Calculations on an Ag interstitial defect (Ag_i) in MgAl2O4 spinel (under the most favourable growth conditions for the dopant, Δμ_Ag = 0 eV relative to the elemental phase) with r2SCAN with HSE06 band edges (remark: a lower state may be missing; an unsure finite-size correction; not checked against measurements) yield a defect formation energy at the valence band maximum (q = +4) of 0.16 eV and a defect formation energy at the valence band maximum (q = +3) of 0.23 eV.

With r2SCAN with HSE06 band edges + a polaron self-interaction correction, we obtain for Ca on Al's site in zinc-blende AlP (F-43m) (in the growth that favours it most, with chemical potentials relative to the elements of -2.4 eV for Ca and -1.25 eV for Al) (remark: not checked against measurements) a defect formation energy at the valence band maximum (q = 0) of 2.72 eV.

Calculations on a Pt interstitial defect (Pt_i) in ferroelectric LiTaO3 (each chemical potential set to the energy per atom of the pure element) with DFT-HSE06 (remark: a lower state may be missing; a hybrid suits this metal reservoir poorly; not checked against measurements) yield a defect formation energy at the valence band maximum (q = 0) of 4.85 eV, a defect formation energy at the valence band maximum (q = -1) of 9.76 eV and a defect formation energy at the valence band maximum (q = -2) of 14.75 eV.

Calculations on Pd on As's site in alpha-As2Te3 (C2/m) (on the 4i site with 6 Te neighbours at a mean 2.87 Å, in the growth that favours it most, with chemical potentials relative to the elements of -1.05 eV for Pd and -0.02 eV for As) with r2SCAN+rVV10 with HSE06 band edges (remark: the defect may not keep this charge in a larger cell; not checked against measurements) yield a defect formation energy at the valence band maximum (q = -2) of 2.35 eV.

Calculations on Ru incorporated on the Bi sublattice (RuBi) in α-Bi2Te3 (growth conditions chosen to minimise the dopant's formation energy, chemical potentials of -0.34 eV (Ru) and 0 eV (Bi) referenced to the elements) with r2SCAN+rVV10 with HSE06 band edges (remark: the defect may not keep this charge in a larger cell; not checked against measurements) yield a defect formation energy at the valence band maximum (q = +3) of 2.05 eV.

With r2SCAN with HSE06 band edges, we obtain for interstitial Cu in InAl3P4 (P-43m) (an ordered alloy, in the growth that favours it most, with chemical potentials relative to the elements of 0 eV for Cu) (remark: a lower state may be missing; not checked against measurements) a defect formation energy at the valence band maximum (q = +1) of -0.19 eV, a defect formation energy at the valence band maximum (q = -1) of 4.72 eV and a formation energy with the Fermi level at midgap of 1.01 eV.

With r2SCAN with HSE06 band edges + a hydrogenic model with r2SCAN's band mass, we obtain for a Li interstitial defect (Li_i) in ordered In0.25Al0.75As (P-43m, No. 215) (ordered alloy, under the most favorable growth conditions for the defect, Δμ_Li = -0.92 eV relative to the elemental phase) (remark: a lower state may be missing; not checked against measurements) a defect formation energy at the valence band maximum (q = 0) of 1.48 eV.

With r2SCAN+rVV10 with HSE06 band edges, we obtain for interstitial Cl in rhombohedral Bi2Se3 (R-3m) (in the growth that favours it most, with chemical potentials relative to the elements of -1.36 eV for Cl) (remark: a lower state may be missing; the guest may have taken a host atom's site; not converged with the cell's size; not checked against measurements) a defect formation energy at the valence band maximum (q = -1) of 2.15 eV and a formation energy with the Fermi level at midgap of 1.74 eV.

Calculations on Cd incorporated on the Be sublattice (CdBe) in bromellite (BeO) (growth conditions chosen to minimise the dopant's formation energy, chemical potentials of -1.42 eV (Cd) and -4.85 eV (Be) referenced to the elements) with r2SCAN with HSE06 band edges + a polaron self-interaction correction (remark: not converged with the cell's size; not checked against measurements) yield a defect formation energy at the valence band maximum (q = +1) of 2.16 eV.

Calculations on Mo incorporated on the Zn sublattice (MoZn) in ordered ZnSe0.25S0.75 (P-43m, No. 215) (ordered alloy, under the most favorable growth conditions for the defect, Δμ_Mo = 0 eV and Δμ_Zn = -0.5 eV relative to the elemental phases) with r2SCAN with HSE06 band edges (remark: not checked against measurements) yield a defect formation energy at the valence band maximum (q = +2) of -0.18 eV, a defect formation energy at the valence band maximum (q = +1) of 1.00 eV, a defect formation energy at the valence band maximum (q = 0) of 2.88 eV, a defect formation energy at the valence band maximum (q = -1) of 5.47 eV, a defect formation energy at the valence band maximum (q = -2) of 8.79 eV and a formation energy with the Fermi level at midgap of 2.52 eV.

With r2SCAN with HSE06 band edges, we obtain for a Ru interstitial defect (Ru_i) in lead zirconium oxide (PbZrO3) (Pbam, No. 55) (under the most favourable growth conditions for the dopant, Δμ_Ru = 0 eV relative to the elemental phase) (remark: a lower state may be missing; not converged with the cell's size; not checked against measurements) a defect formation energy at the valence band maximum (q = -3) of 13.25 eV.

Calculations on Fe on Dy's site in Dy2O3 (Ia-3) (on the 8a site with 6 O neighbours at a mean 2.28 Å, with the pure elements as reservoirs) with DFT-HSE06 (remark: a hybrid suits this metal reservoir poorly; the guest's 4f shell is frozen; not checked against measurements) yield a defect formation energy at the valence band maximum (q = -1) of 8.79 eV.

Calculations on Br incorporated on the S sublattice (BrS) in wurtzite CdS (P6_3mc, No. 186) (growth conditions chosen to minimise the dopant's formation energy, chemical potentials of -1.57 eV (Br) and -1.57 eV (S) referenced to the elements) with r2SCAN+rVV10 with HSE06 band edges (remark: not checked against measurements) yield a defect formation energy at the valence band maximum (q = +1) of -1.41 eV and a formation energy with the Fermi level at midgap of -0.29 eV.

Calculations on Er on Pb's site in rock-salt PbSe (Fm-3m) (with chemical potentials relative to the elements of 0 eV for Er and 0 eV for Pb) with r2SCAN+rVV10 with HSE06 band edges (remark: the guest's 4f shell is frozen; not checked against measurements) yield a defect formation energy at the valence band maximum (q = +1) of -3.98 eV and a formation energy with the Fermi level at midgap of -3.62 eV.

Calculations on Be on Ba's site in rhombohedral BaTiO3 (R3m) (in the growth that favours it most, with chemical potentials relative to the elements of -2.07 eV for Be and -3.02 eV for Ba) with r2SCAN with HSE06 band edges (remark: not checked against measurements) yield a defect formation energy at the valence band maximum (q = +2) of 0.86 eV, a defect formation energy at the valence band maximum (q = 0) of 2.68 eV and a formation energy with the Fermi level at midgap of 2.68 eV.

With r2SCAN+rVV10 with HSE06 band edges, we obtain for As incorporated on the Te sublattice (AsTe) in ordered Mg0.75Cd0.25Te (P-43m, No. 215) (ordered alloy, under the most favorable growth conditions for the defect, Δμ_As = -0.09 eV and Δμ_Te = -0.81 eV relative to the elemental phases) (remark: not checked against measurements) a defect formation energy at the valence band maximum (q = +3) of 1.26 eV, a defect formation energy at the valence band maximum (q = +2) of 1.16 eV, a defect formation energy at the valence band maximum (q = +1) of 1.06 eV, a defect formation energy at the valence band maximum (q = -1) of 2.09 eV and a formation energy with the Fermi level at midgap of 0.71 eV.

Calculations on Ca incorporated on the C sublattice (CaC) in 4H-SiC (site 2b, first shell 4 × Si at 1.88 Å on average, in the dopant's best-case growth limit, with Ca at -0.63 eV and C at -0.03 eV versus their elemental reference phases) with r2SCAN with HSE06 band edges (remark: not converged with the cell's size; the defect may not keep this charge in a larger cell; an unsure finite-size correction; not checked against measurements) yield a defect formation energy at the valence band maximum (q = +6) of 6.92 eV and a defect formation energy at the valence band maximum (q = +5) of 6.26 eV.

With r2SCAN with HSE06 band edges, we obtain for Li on Si's site in ZrSiO4 (I41/amd) (in the growth that favours it most, with chemical potentials relative to the elements of -3 eV for Li and -7.11 eV for Si) (remark: not checked against measurements) a defect formation energy at the valence band maximum (q = +2) of 2.27 eV, a defect formation energy at the valence band maximum (q = +1) of 3.54 eV, a defect formation energy at the valence band maximum (q = 0) of 5.35 eV and a defect formation energy at the valence band maximum (q = -1) of 8.03 eV.

Calculations on Se incorporated on the P sublattice (SeP) in ordered Ga0.75Al0.25P (P-43m, No. 215) (ordered alloy, under the most favorable growth conditions for the defect, Δμ_Se = -1.38 eV and Δμ_P = -1.04 eV relative to the elemental phases) with r2SCAN with HSE06 band edges (remark: not checked against measurements) yield a defect formation energy at the valence band maximum (q = +1) of -0.81 eV and a formation energy with the Fermi level at midgap of 0.34 eV.

With r2SCAN with HSE06 band edges, we obtain for Ti incorporated on the Zn sublattice (TiZn) in ordered Mg0.125Zn0.875Se (F-43m, No. 216) (ordered alloy, 4-fold Se-coordinated 4b site, mean host bond length 2.47 Å, optimal growth conditions for incorporation on this site, μ(Ti) = -0.95 eV and μ(Zn) = -0.01 eV with respect to the elements) (remark: not checked against measurements) a defect formation energy at the valence band maximum (q = +2) of -1.21 eV, a defect formation energy at the valence band maximum (q = +1) of -0.49 eV, a defect formation energy at the valence band maximum (q = 0) of 1.03 eV and a formation energy with the Fermi level at midgap of 0.75 eV.

Calculations on interstitial C in stibnite Sb2S3 (Pnma) (in the growth that favours it most, with chemical potentials relative to the elements of 0 eV for C) with r2SCAN+rVV10 with HSE06 band edges (remark: a lower state may be missing; not checked against measurements) yield a defect formation energy at the valence band maximum (q = -2) of 4.84 eV and a formation energy with the Fermi level at midgap of 2.94 eV.

With r2SCAN+rVV10 with HSE06 band edges, we obtain for Pb on Mo's site in 2H-MoTe2 (P63/mmc) (in the growth that favours it most, with chemical potentials relative to the elements of -0.97 eV for Pb and -0.92 eV for Mo) (remark: the defect may not keep this charge in a larger cell; not checked against measurements) a defect formation energy at the valence band maximum (q = -3) of 7.11 eV and a defect formation energy at the valence band maximum (q = -4) of 8.65 eV.

With r2SCAN+rVV10 with HSE06 band edges, we obtain for Mo incorporated on the Hf sublattice (MoHf) in 1T-HfS2 (growth conditions chosen to minimise the dopant's formation energy, chemical potentials of -2.67 eV (Mo) and -5.1 eV (Hf) referenced to the elements) (remark: a lower state may be missing; not checked against measurements) a defect formation energy at the valence band maximum (q = -2) of 5.06 eV.

Calculations on Ce incorporated on the Ga sublattice (CeGa) in corundum-type Ga2O3 (growth conditions chosen to minimise the dopant's formation energy, chemical potentials of -4.51 eV (Ce) and -0.17 eV (Ga) referenced to the elements) with r2SCAN with HSE06 band edges (remark: the defect may not keep this charge in a larger cell; not checked against measurements) yield a defect formation energy at the valence band maximum (q = +2) of -0.74 eV.

With r2SCAN with HSE06 band edges, we obtain for Au incorporated on the Ge sublattice (AuGe) in quartz-type GeO2 (growth conditions chosen to minimise the dopant's formation energy, chemical potentials of 0 eV (Au) and -3.08 eV (Ge) referenced to the elements) (remark: not checked against measurements) a defect formation energy at the valence band maximum (q = +1) of 3.81 eV, a defect formation energy at the valence band maximum (q = 0) of 5.25 eV, a defect formation energy at the valence band maximum (q = -1) of 7.84 eV, a defect formation energy at the valence band maximum (q = -2) of 12.77 eV and a formation energy with the Fermi level at midgap of 5.10 eV.

Calculations on W incorporated on the Si sublattice (WSi) in sinoite (Si2ON2) (each chemical potential set to the energy per atom of the pure element) with DFT-HSE06 (remark: a hybrid suits this metal reservoir poorly; not checked against measurements) yield a defect formation energy at the valence band maximum (q = -4) of 27.20 eV.

Calculations on interstitial Ni in Si2CN4 (Aea2) (in the growth that favours it most, with chemical potentials relative to the elements of 0 eV for Ni) with r2SCAN with HSE06 band edges (remark: a lower state may be missing; not checked against measurements) yield a defect formation energy at the valence band maximum (q = +1) of -0.45 eV, a defect formation energy at the valence band maximum (q = 0) of 2.37 eV, a defect formation energy at the valence band maximum (q = -1) of 6.31 eV, a defect formation energy at the valence band maximum (q = -2) of 10.38 eV and a formation energy with the Fermi level at midgap of 2.37 eV.

Calculations on an Au interstitial defect (Au_i) in rhombohedral Sb2Te3 (R-3m, No. 166) (μ_Au = 0 eV referenced to elemental Au) with r2SCAN+rVV10 with HSE06 band edges (remark: an unsure finite-size correction; a lower state may be missing; not checked against measurements) yield a defect formation energy at the valence band maximum (q = +1) of 0.83 eV, a defect formation energy at the valence band maximum (q = -1) of 1.43 eV and a formation energy with the Fermi level at midgap of 1.04 eV.

Calculations on a Ta interstitial defect (Ta_i) in ordered Hf0.5Zr0.5O2 (P-1, No. 2) (ordered alloy, under the most favorable growth conditions for the defect, Δμ_Ta = 0 eV relative to the elemental phase) with r2SCAN with HSE06 band edges (remark: a lower state may be missing; not checked against measurements) yield a defect formation energy at the valence band maximum (q = 0) of 5.63 eV and a defect formation energy at the valence band maximum (q = -1) of 10.37 eV.

With r2SCAN+rVV10 with HSE06 band edges, we obtain for Co on Bi's site in BiSbTe3 (P2/m) (an ordered alloy, in the growth that favours it most, with chemical potentials relative to the elements of -0.37 eV for Co and -0.49 eV for Bi) (remark: an unsure finite-size correction; not checked against measurements) a defect formation energy at the valence band maximum (q = -1) of 1.27 eV, a defect formation energy at the valence band maximum (q = -2) of 1.68 eV and a formation energy with the Fermi level at midgap of 0.97 eV.

Calculations on Au incorporated on the Ga sublattice (AuGa) in luzonite-type Ga0.75Al0.25As (ordered alloy, under the most favorable growth conditions for the defect, Δμ_Au = 0 eV and Δμ_Ga = -0.83 eV relative to the elemental phases) with r2SCAN with HSE06 band edges (remark: not checked against measurements) yield a defect formation energy at the valence band maximum (q = -1) of 2.25 eV, a defect formation energy at the valence band maximum (q = -2) of 3.11 eV and a formation energy with the Fermi level at midgap of 1.41 eV.

With r2SCAN with HSE06 band edges, we obtain for Ni incorporated on the Sn sublattice (NiSn) in zinc tin oxide (Zn2SnO4) (P4_122, No. 91) (growth conditions chosen to minimise the dopant's formation energy, chemical potentials of -1.42 eV (Ni) and -3.41 eV (Sn) referenced to the elements) (remark: not checked against measurements) a defect formation energy at the valence band maximum (q = +1) of 1.15 eV, a defect formation energy at the valence band maximum (q = 0) of 1.09 eV, a defect formation energy at the valence band maximum (q = -1) of 3.35 eV, a defect formation energy at the valence band maximum (q = -2) of 6.20 eV and a formation energy with the Fermi level at midgap of 1.09 eV.